First-principles data

At the HSE06 on r²SCAN geometries level, an O atom (bonded to 2 Ga and 1 Zn; 3.30 Å from the defect) at interstitial H (charge +1; as a hydroxyl; nearest metals Zn at 2.4 Å, Zn at 2.5 Å, In at 2.6 Å, Ga at 2.9 Å and In at 3.0 Å) in amorphous InGaZnO4 (cooled at 3 K/ps) (remark: such values missed their lab check; a learned potential made the glass; includes a lasting rearrangement of the glass) shows a NQCC C_Q for ¹⁷O of 5.27 MHz.